Simulation summary

Within r²SCAN, HoNiIn4 [Cmcm] is found to have an energy of formation of -0.39 eV per atom.